Simulation summary

MgCdZn2Te2Se2 [C2, no. 5]; r2SCAN+D3(BJ) (remark: doubtful: it includes the strain energy of another functional's geometry); energy relative to the composition-weighted average of MgCdZn2Te4 and MgCdZn2Se4 in their I-42m forms: 10.95 meV per atom